First-principles data

| Compound | Case | Theory | Energy gap between the two lowest electronic configurations found at 1.3 Å [eV] | Energy gap between the two lowest electronic configurations found at 1.4 Å [eV] | Energy gap between the two lowest electronic configurations found at 1.5 Å [eV] | Energy gap between the two lowest electronic configurations found at 1.6 Å [eV] | Energy gap between the two lowest electronic configurations found at 2.2 Å [eV] | Energy gap between the two lowest electronic configurations found at 2.4 Å [eV] |
|---|---|---|---|---|---|---|---|---|
| isolated neutral Lu–Lu atom pair | lowest electronic state found | scalar-relativistic r²SCAN | 0.47 | 0.62 | 0.61 | 0.41 | 0.03 | 0.05 |